Computed values

r2SCAN+rVV10 with PBEsol's Born charges and ε∞ gives rs-MgO (16-f.u. supercell, 3 Mg replaced with Be) (lowest-energy configuration found, relaxed at zero stress, space group Cm, pseudocubic axes a ≤ b ≤ c, single domain, clamped, 0 K) (remark: not checked against measurements; r2SCAN+rVV10 misses the rise in permittivity seen in real (Be,Mg)O films) an a-axis relative permittivity between −1 and +1 MV/cm of 9.15, a field-induced polarization along a at 1 MV/cm of 0.72 μC/cm² and an energy-storage density W at E = 1 MV/cm (E ∥ a) of 0.36 J/cm³. HSE06 gives polar orthorhombic HfO2 containing Sn on 3.12% of cation sites and uncompensated V_O on 3.12% of O sites (fully relaxed (zero stress), one Hf31SnO62 SQS realization, single ferroelectric domain, Voigt axes 1 ∥ long lattice vector and 3 ∥ P counted from fluorite) (remark: not checked against measurements) a C11 of 354 GPa, a C22 of 390 GPa, a C33 of 396 GPa, a C23 of 124 GPa, a C13 of 100 GPa and a C12 of 130 GPa. ωB97M-V//r2SCAN+rVV10 predicts that the reaction Ru(EtCp)(dmpd) → Ru(EtCp)* + dmpd* (Ru(EtCp)(dmpd) = (2,4-dimethylpentadienyl)(ethylcyclopentadienyl)ruthenium) on amorphous Ta2O5 with 4.7 OH per nm² (1.27 nm² cell) (remark: not checked against measurements; one patch of a glass that a learned potential made; the slab has a lower form) has an E(adsorbed products) − E(separated reactants) of 1.15 eV. r2SCAN predicts that the 12 O atoms (those within 4 Å of the defect) at an O vacancy (charge +2; the missing O was bonded to 1 In, 1 Ga and 2 Zn; nearest metals Zn at 2.1 Å, Zn at 2.2 Å, In at 2.4 Å, Ga at 2.5 Å and In at 3.0 Å) in amorphous 2:1:3 indium-gallium-zinc oxide (remark: not checked against measurements; a learned potential made the glass; without the cell's charged background, about 0.2 eV higher per unit of positive charge) has an average initial-state O 1s core-level binding energy shift relative to the same atoms in the defect-free structure of 0.29 eV. rev-vdW-DF2 gives an ordered monolayer of the alkyne C6H10 (R-C≡CH → RCC* + ½ H2, R = butyl) on pristine Ru(0001) (packing density 5.29 molecules/nm², 1 per supercell) (remark: this kind of calculation missed its lab check; such changes were mostly too negative) an overlayer-induced change in work function ΔW of -1.54 eV. r2SCAN predicts that an O atom (bonded to 3 Ga; 3.39 Å from the defect) at interstitial H (charge +1; as a hydroxyl; nearest metals Ga at 2.3 Å, Ga at 2.3 Å, Ga at 2.8 Å, Ga at 2.8 Å and Ga at 3.2 Å) in amorphous-phase Ga2O3 (remark: not checked against measurements; a learned potential made the glass; without the cell's charged background, about 0.2 eV higher per unit of positive charge; with the core hole its sign may differ) has an O 1s binding energy shift in the initial-state approximation, relative to the O mean in the pristine film of 0.43 eV and an initial-state oxygen 1s core-electron binding energy minus that of the same atom without the defect of 0.13 eV. rev-vdW-DF2 gives the C in-diffusion saddle point for the Si termination of PtSi(011) (axes b < a < c, 1.3 C atoms/nm², between its most stable site on the surface and that up to 2.37 Å deep) (remark: the saddle leads to a state with a displaced host atom) a lower frequency of the two C modes orthogonal to the reaction coordinate in a rigid host of 514 cm⁻¹ and a higher frequency of the two C modes orthogonal to the reaction coordinate in a rigid host of 747 cm⁻¹. ωB97M(2)//PBE0-D3(BJ) gives the gas-phase reaction SeHMe → Se + CH4 (remark: not checked against measurements) a molar enthalpy of reaction, Δ_rH_m, at 298 K of 142.8 kJ/mol. HSE06 gives As on Si's site next to interstitial C in 4H-SiC (P63mc) (4H polytype, charge 0, spin 1/2, on the hexagonal site of Si, about Cs symmetry, nucleus: C with 4 Si at 1.85 to 1.91 Å, 2.64 Å from the atom with the most spin, mean of 2 alike) a ¹³C hyperfine A-tensor eigenvalue closest to zero of 21.9 MHz, an intermediate-magnitude principal value of the ¹³C hyperfine tensor of 22.2 MHz, a largest-magnitude principal value of the ¹³C hyperfine tensor of 30.2 MHz and a core-polarization contribution to the ¹³C isotropic hyperfine coupling constant of -2.02 MHz. r2SCAN+rVV10 gives lone Li atom on a substrate-free pristine hexagonal bilayer SiO2 membrane (at the top of the penetration barrier) an energy penalty for distorting the sheet of 0.25 eV. PBEsol predicts that Nb on Co's site next to a vacancy of Co in hcp Co (P63/mmc) (in the lowest form on its migration path) (remark: a rival form or path lies close; the same calculation in RPBE missed its lab check) has a relaxation volume of 1.1 Å³. HSE06 ΔSCF on r2SCAN geometries gives an In atom (with a share of the trapped electrons; neighbours O at 2.14, 2.20, 2.26, 2.26 and 2.40 Å; nearest metal Zn at 2.85 Å; 2.25 Å from the defect) at an O vacancy (charge 0; the missing O was bonded to 2 In, 1 Ga and 1 Zn; nearest metals Zn at 1.4 Å, In at 2.3 Å, In at 2.4 Å, Ga at 2.4 Å and Zn at 3.5 Å) in amorphous 2:1:1 indium-gallium-zinc oxide (remark: not checked against measurements; a learned potential made the glass; it may ionize in a larger cell) an In 3d chemical shift in binding energy, referenced to the average of all In sites in the defect-free film of -1.03 eV.